First-principles data

Task: estimate the PBE+D3(BJ) result for the Si_B defect in BN2Na3 (P2_1/c) (1/4 substitution).
Answer: total spin moment ms of the cell 0.944 Bohr magnetons and max. atomic spin moment ms 0.552 Bohr magnetons

Q: What does DFT (PBE) give for the Si_As defect in As2F12KRb (P-1) (1/4 substitution) (remark: doubtful)?
A: The total spin moment ms of the cell is 0.000 Bohr magnetons and the max. atomic spin moment ms is 0.000 Bohr magnetons.

Task: estimate the r2SCAN+rVV10 result for the N_O defect (4-fold site) in monoclinic NbO4Y (12.5% N doping).
Answer: total spin moment ms of the cell 1 Bohr magnetons and max. atomic spin moment ms 0.538 Bohr magnetons

Q: What does DFT (PBE) give for P substituting for Si (site 1 of 5) in SnSi5C6 (P3m1) (1 in 15) (remark: doubtful)?
A: The total spin moment ms of the cell is 0.250 Bohr magnetons and the max. atomic spin moment ms is 0.024 Bohr magnetons.